crystal, space group, case, theory, remark, result
monoclinic ZrO2, P21/c, "interstitial Ru, in the growth that favours it most, with chemical potentials relative to the elements of 0 eV for Ru", r2SCAN with HSE06 band edges, a lower state may be missing; the defect may not keep this charge in a larger cell; an unsure finite-size correction; not checked against measurements, "formation energy (charge +6, Fermi level at VBM) -5.00 eV"
hexagonal La2O3, -, "Mo at the La position, best-case growth conditions for incorporation, μ_Mo = 0 eV and μ_La = -3.86 eV with the elemental standard states as zero", r2SCAN with HSE06 band edges, not checked against measurements, "formation energy (charge -3, Fermi level at VBM) 15.77 eV; ΔH_f (E_F = E_VBM + E_g/2) 0.98 eV"
macedonite (TiPbO3), -, "Mg at the Pb position, best-case growth conditions for incorporation, μ_Mg = -5.08 eV and μ_Pb = -1.59 eV with the elemental standard states as zero", r2SCAN with HSE06 band edges, not checked against measurements, "formation energy (charge 0, Fermi level at VBM) 1.20 eV; ΔH_f (E_F = E_VBM + E_g/2) 1.20 eV"
Al2MgO4 spinel, -, "N interstitial, optimal growth conditions for doping, N at -1.03 eV on a chemical-potential scale where the pure element is 0", r2SCAN with HSE06 band edges, a lower state may be missing; an unsure finite-size correction; not checked against measurements, "formation energy (charge +3, Fermi level at VBM) 1.46 eV; formation energy (charge -3, Fermi level at VBM) 22.58 eV"
zinc-blende InSb, -, "Si interstitial, optimal growth conditions for doping, Si at 0 eV on a chemical-potential scale where the pure element is 0", r2SCAN+rVV10 with HSE06 band edges, an unsure finite-size correction; a lower state may be missing; not checked against measurements, "formation energy (charge +2, Fermi level at VBM) 1.91 eV; ΔH_f (E_F = E_VBM + E_g/2) 2.27 eV"
HfZrO4, P21, "P on O's site, an ordered alloy, on the 2a site with 2 Zr + 1 Hf + 1 O neighbours at a mean 2.21 Å, with the pure elements as reservoirs", HSE06, an unsure finite-size correction; not checked against measurements, "formation energy (charge +5, Fermi level at VBM) -6.11 eV"
sinoite (Si2ON2), -, "Mo at the Si position, atoms exchanged with reservoirs of the pure elements", HSE06, a hybrid suits this metal reservoir poorly; not checked against measurements, "formation energy (charge -2, Fermi level at VBM) 14.90 eV; formation energy (charge -3, Fermi level at VBM) 20.71 eV"
rhombohedral NbLiO3, No. 161, "As interstitial, atoms exchanged with reservoirs of the pure elements", HSE06, a lower state may be missing; not checked against measurements, "formation energy (charge -1, Fermi level at VBM) 9.70 eV"
ZnInGaO4, R3m, "Mn on Ga's site, in the growth that favours it most, with chemical potentials relative to the elements of -2.6 eV for Mn and -2.5 eV for Ga", r2SCAN with HSE06 band edges, not checked against measurements, "formation energy (charge +2, Fermi level at VBM) -1.45 eV; formation energy (charge +1, Fermi level at VBM) -1.05 eV; formation energy (charge 0, Fermi level at VBM) -0.02 eV; ΔH_f (E_F = E_VBM + E_g/2) -0.02 eV"
Si2CN4, No. 41, "In at the Si position, Δμ_In = -0.23 eV, Δμ_Si = -2.98 eV, relative to the elemental phases", r2SCAN with HSE06 band edges, the host itself is unstable; the chemical potentials are unsure; not converged with the cell's size; an unsure finite-size correction; not checked against measurements, "formation energy (charge -3, Fermi level at VBM) 14.08 eV"
α-Al2O3, -, "As at the Al position, atoms exchanged with reservoirs of the pure elements", HSE06, not checked against measurements, "formation energy (charge -4, Fermi level at VBM) 35.34 eV"
cubic Y2O3, -, "C at the O position, best-case growth conditions for incorporation, μ_C = -0.22 eV and μ_O = -5.88 eV with the elemental standard states as zero", r2SCAN with HSE06 band edges, an unsure finite-size correction; not checked against measurements, "formation energy (charge +4, Fermi level at VBM) -7.24 eV"
zinc-blende BN, -, "Al interstitial, optimal growth conditions for doping, Al at -0.63 eV on a chemical-potential scale where the pure element is 0", r2SCAN with HSE06 band edges, a lower state may be missing; the guest may have taken a host atom's site; an unsure finite-size correction; not checked against measurements, "formation energy (charge +3, Fermi level at VBM) 5.43 eV"
anatase TiO2, I41/amd, "interstitial Ru, in the growth that favours it most, with chemical potentials relative to the elements of 0 eV for Ru", r2SCAN with HSE06 band edges, a lower state may be missing; an unsure finite-size correction; not checked against measurements, "formation energy (charge +6, Fermi level at VBM) -10.61 eV"
B20 RuSi, -, "I at the Si position, best-case growth conditions for incorporation, μ_I = -1.06 eV and μ_Si = -1.32 eV with the elemental standard states as zero", r2SCAN with HSE06 band edges, an unsure finite-size correction; not checked against measurements, "formation energy (charge +3, Fermi level at VBM) 4.68 eV; formation energy (charge +2, Fermi level at VBM) 5.03 eV; ΔH_f (E_F = E_VBM + E_g/2) 5.77 eV"
ZnTe, No. 216, "Cl interstitial, optimal growth conditions for doping, Cl at -1.6 eV on a chemical-potential scale where the pure element is 0", r2SCAN+rVV10 with HSE06 band edges, a lower state may be missing; not checked against measurements, "formation energy (charge +1, Fermi level at VBM) 1.60 eV; formation energy (charge -1, Fermi level at VBM) 3.36 eV; ΔH_f (E_F = E_VBM + E_g/2) 2.20 eV"